{"compound": "CoNi6", "space_group": "C2/m", "system": "(100) surface, 9.9 Å film", "method": "GGA-PBEsol", "vacuum work function [eV]": 4.81}
{"compound": "In4N3As", "space_group": "Cm", "method": "GGA-PBEsol", "enthalpy of formation [eV atom⁻¹]": 0.11}
{"compound": "V2Mn2O7", "space_group": "C2/m", "system": "(110) slab, 5.0 Å thick", "method": "GGA-PBEsol", "ionization potential [eV]": 5.83, "observed": "V2Mn2O7 (phase not stated): ionisation energy = 5.5 eV (n-type film, UPS)"}
{"compound": "WO2", "space_group": "P63/mmc", "system": "sheet, 3 layers", "method": "PBE0@PBE", "CBM depth below vacuum [eV]": 4.33}
{"compound": "β-Co", "system": "neutral vacancy (VCo), periodic cell with 27 atoms", "method": "GGA-PBEsol", "mean density of states in a window of roughly ±0.4 eV centred on EF [states/eV per atom]": 1.178, "DOS spin polarization near EF [%]": -51.51, "total spin moment per cell [Bohr magnetons]": 41.26, "largest local spin magnetic moment μ_spin [Bohr magnetons]": 1.657}
{"compound": "ordered AlP0.5As0.5", "space_group": "R3m", "system": "(11-20) slab, 7.9 Å thick", "method": "PBE+D3", "CBM depth below vacuum [eV]": 4.25}
{"compound": "Fe2Li2CS", "space_group": "P4mm", "system": "C-site N (NC), site fraction 1/4", "method": "LAK", "remark": "doubtful: it includes the strain energy of another functional's geometry", "substitution energy E_sub [eV]": -0.59}
{"compound": "Fe", "space_group": "Fm-3m", "system": "(111) slab, 3.9 Å thick", "method": "r²SCAN", "remark": "doubtful", "vacuum work function [eV]": 5.16, "observed": "Fe (Im-3m): work function = 4.3 eV (single crystal, (111) face)"}
{"compound": "Ti2Ag2SiGe", "space_group": "Pmn2_1", "system": "(100) slab, 7.6 Å thick", "method": "GGA-PBEsol", "surface energy σ [J m⁻²]": 1.78}
{"compound": "antifluorite Mg2Sn", "space_group": "Fm-3m", "system": "(111) surface, 7.8 Å film", "method": "GGA-PBEsol", "ionization potential [eV]": 3.55}
{"compound": "WTi5C6", "space_group": "C2/m", "system": "(100) surface, 6.4 Å film", "method": "GGA-PBE", "remark": "doubtful: it includes the strain energy of another functional's geometry", "surface energy σ [J m⁻²]": 1.61}
{"compound": "InCl", "system": "2D sheet", "method": "GGA-PBEsol", "lattice parameter a [Å]": 4.262, "nearest-neighbor distance averaged over all atoms [Å]": 2.800, "thickness d from the bottommost to the topmost atom [Å]": 3.454, "mean Cl–neighbor distance (5 nearest neighbors) [Å]": 3.027}
{"compound": "SnZrTe4", "system": "neutral Sn vacancy (VSn) in a sheet, 36-atom supercell, referenced to the pure elements", "method": "r2SCAN+D3(BJ)", "remark": "doubtful: it includes the strain energy of another functional's geometry", "defect formation enthalpy ΔHf [eV]": 1.77}
{"compound": "rock-salt PbSe", "system": "(110) slab, 8.6 Å thick", "method": "PET-OMat-S (machine-learned potential)", "surface energy σ [J m⁻²]": 0.24}
{"compound": "AgSrAs", "space_group": "P6_3/mmc", "system": "neutral H in an interstitial position (H_i), 24-atom supercell, referenced to the pure elements", "method": "GGA-PBEsol", "remark": "doubtful", "defect formation enthalpy ΔHf [eV]": 0.56}
{"compound": "InSb3Se2Te4", "space_group": "Pm", "method": "PBE+D3(BJ)", "lattice parameter a [Å]": 7.208, "lattice constant b [Å]": 4.195, "cell parameter along the c axis [Å]": 9.918, "crystallographic density Dx [g/cc]": 6.535, "nearest-neighbor distance averaged over all atoms [Å]": 2.915, "conventional unit cell angle β [degrees]": 103.3}
{"compound": "HfSnW2O10", "space_group": "Cm", "method": "GGA-PBE", "hole effective mass (harmonic mean over directions) [mₑ]": 2.393}
{"compound": "Cd3SeTe2", "space_group": "Imm2", "system": "(100) slab, 6.8 Å thick", "method": "GGA-PBEsol", "ionization potential [eV]": 5.36}
{"compound": "ordered Sn0.5Ge0.5O2", "space_group": "I4_1md", "system": "(110) slab, 4.7 Å thick", "method": "HSE06@PBE", "computed band-gap energy [eV]": 3.52}
{"compound": "ordered Cd0.5Hg0.5S", "space_group": "P3m1", "system": "(11-20) slab, 6.2 Å thick", "method": "MACE-MPA-0 (machine-learned potential)", "surface energy σ [J m⁻²]": 0.24}
{"compound": "GaMnGe", "space_group": "P4/nmm", "system": "(100) slab, 3.9 Å thick", "method": "GGA-PBE", "remark": "doubtful", "DOS spin polarization near EF [%]": -31.94}
{"compound": "NiCoSi4", "space_group": "I4_1/amd", "method": "MACE-MPA-0 (machine-learned potential)", "enthalpy of formation [eV atom⁻¹]": -0.45}
{"compound": "TiSi", "space_group": "Cmmm", "system": "neutral Si vacancy (VSi), +0.8% biaxial strain in the (010) plane, 32-atom supercell", "method": "GGA-PBEsol", "mean density of states in a window of roughly ±0.4 eV centred on EF [states/eV per atom]": 0.665}
{"compound": "BiSbSe3", "system": "Bi-site Mg (MgBi) in a sheet, site fraction 1/4", "method": "GGA-PBE", "remark": "doubtful: it includes the strain energy of another functional's geometry", "substitution energy E_sub [eV]": -0.98}
{"compound": "TiSnO4", "space_group": "P21/c", "method": "HSE03", "computed band-gap energy [eV]": 3.06}
{"compound": "InP3", "space_group": "R-3m", "system": "P-site As (AsP), dopant: As, 4.17%", "method": "r²SCAN", "lattice parameter a [Å]": 7.498, "cell parameter along the c axis [Å]": 10.11, "mean dopant–neighbour distance over the 2 closest atoms [Å]": 2.323, "volume change per atom [%]": 0.555}
{"compound": "ordered CdS0.5Se0.5", "space_group": "R3m", "system": "(11-20) slab, 8.6 Å thick", "method": "HSE06", "computed smallest valence-to-conduction band gap at the same k-point [eV]": 2.421}
{"compound": "CuPt-ordered InAlP2", "space_group": "R3m", "method": "PET-MAD-S 1.6 (machine-learned potential)", "volume [Å3/atom]": 23.0}
{"compound": "B2 MnNi", "space_group": "Pm-3m", "system": "(110) slab, 8.3 Å thick", "method": "GGA-PBEsol", "mean density of states in a window of roughly ±0.2 eV centred on EF [states/eV per atom]": 0.628, "DOS spin polarization near EF [%]": -28.41, "largest local spin magnetic moment μ_spin [Bohr magnetons]": 3.635}
{"compound": "IrPtGeSi", "space_group": "P21/m", "system": "(010) surface, 7.2 Å film", "method": "LDA", "vacuum work function [eV]": 4.88}
{"compound": "AuAg2Pt3", "space_group": "P4/mmm", "method": "GGA-PBE", "remark": "doubtful: it includes the strain energy of another functional's geometry", "excess enthalpy over a mechanical mixture of P4/mmm PtAu and P4/mmm PtAg [meV atom⁻¹]": -22.50}
{"compound": "B3PN2", "system": "2D sheet", "method": "GFN1-xTB (tight binding)", "remark": "doubtful: the cell and its end members may not have kept one structure", "enthalpy of mixing from the two-dimensional end members BN and BP of the same structure type [meV atom⁻¹]": 220.5}